Simulation summary

Formula; Symmetry; Case; Method; Remark; Result
trigonal Ca3RuFe2O9 (calcium ruthenium iron oxide); P-3m1, No. 164; -; r2SCAN; -; "electronic DOS in a window of about ±0.4 eV centered on the Fermi energy 0.182 states/eV per atom; spin polarization ratio near the Fermi energy -24.22 %; maximum atom-resolved spin moment 3.228 Bohr magnetons"
hexagonal W-Mo-Ir-Co compound WMoIr3Co3; P-6m2, No. 187; substitutional Pd on the Co site (Pd_Co), substituted fraction x = 1/9; BEEF-vdW; doubtful: it includes the strain energy of another functional's geometry; substitution energy E_sub 0.24 eV
tetragonal Ti-W-Ru compound Ti2WRu; P4/mmm, No. 123; neutral Ru on the W site (Ru_W), calculated in a cell of 32 atoms; r2SCAN; -; "average outward displacement of the defect's nearest neighbors -0.037 Å; largest displacement of a host atom 0.049 Å"
trigonal Bi3Te2S; P-3m1; bismuth-site aluminum (next to 3 S), site fraction 1/18; HSE06+D3(BJ); -; substitution energy E_sub -0.82 eV
orthorhombic YGeBi; Cmcm, No. 63; -; HSE06; doubtful: it includes the strain energy of another functional's geometry; formation energy from the elements -0.67 eV atom⁻¹
Ca3GaN; Pm-3m; P substituting for N, 1 in 7; PBEsol; -; substitution energy E_sub 0.81 eV
monoclinic Pd-Au-Al compound Pd2Au8Al; C2/m, No. 12; -; HSE06; -; electronic DOS in a window of about ±0.4 eV centered on the Fermi energy 0.279 states/eV per atom
monoclinic Ti5Nb3C2N6; Pm, No. 6; substitutional Sb on the Nb site (Sb_Nb) (next to 1 C and 5 N), substituted fraction x = 1/6; BEEF-vdW; -; electronic DOS in a window of about ±0.4 eV centered on the Fermi energy 0.414 states/eV per atom
Ti2Ni2CuAl5; P4/mbm; -; EAM (force field); -; "arithmetic mean of the Voigt and Reuss shear moduli 18.99 GPa; Young's modulus E in the Hill approximation 52.89 GPa; second-order elastic constant C11 91.20 GPa; second-order elastic constant C12 78.29 GPa; second-order elastic constant C13 68.58 GPa; second-order elastic constant C33 126.8 GPa"
YPt3P; I4mm; (100) surface, 4.0 Å film; r2SCAN; -; "average distance from each atom to its closest neighbor 2.378 Å; film thickness measured between the outermost atomic centers 4.116 Å; minimum atomic pair distance r_min 2.250 Å"
rhombohedral Ag-Ga compound Ag3Ga2; R-3, No. 148; -; r2SCAN; doubtful; electronic DOS in a window of about ±0.4 eV centered on the Fermi energy 0.244 states/eV per atom
AgZnGaSe3; Cm; -; N12-SX; -; calculated direct gap Eg,dir 1.088 eV
orthorhombic Ba4Ti3O10 (barium titanium oxide); Fmm2, No. 42; substitutional H on the O site (H_O) (site 2 of 4), substituted fraction x = 1/20; HSE06; -; calculated gap between the highest occupied and lowest unoccupied levels 0.000 eV
trigonal W2TiMoS8 (tungsten titanium molybdenum sulfide); P3m1, No. 156; substitutional Bi on the Mo site (Bi_Mo), substituted fraction x = 1/4; HSE06+D3(BJ); doubtful: it includes the strain energy of another functional's geometry; substitution energy E_sub 6.91 eV
(010)-oriented monoclinic Sc-Zr-Au compound ScZr2Au6 surface; C2/m, No. 12; 15.3 Å thick film; PET-MAD-S 1.6 (machine-learned potential); -; surface formation energy 1.15 J/m²
CaIn2Ga2; I4/mmm; (100) surface, 6.8 Å film; HISS; -; electronic DOS in a window of about ±0.2 eV centered on the Fermi energy 0.443 states/eV per atom